Calculations on YSc4Mn5 (#123) with DFT-r2SCAN yield a density of states within about 0.2 eV of the Fermi level of 1.198 states/eV per atom, a spin polarisation near the Fermi level of -58.69 % and a largest spin moment on one atom of 3.554 μB.

Calculations on Cu3Au-type Ni3In with DFT-PBEsol yield a density of states within about 0.2 eV of the Fermi level of 1.036 states/eV per atom, a mean Fermi velocity of 2.311 10⁵ m/s, a spin polarisation near the Fermi level of -46.15 % and a largest spin moment on one atom of 0.256 μB.

Calculations on rock-salt HgSe (Fm-3m) with DFT-HSE06 yield a density of states within about 0.2 eV of the Fermi level of 0.400 states/eV per atom and a mean Fermi velocity of 6.629 10⁵ m/s.

With DFT-HSE06, we obtain for InTa3Bi5 (P6/mmm) (-3% biaxial strain in the (10-10) plane) (remark: doubtful: the k-mesh, or the interpolation on it, may be too coarse) a density of states within about 0.2 eV of the Fermi level of 0.457 states/eV per atom.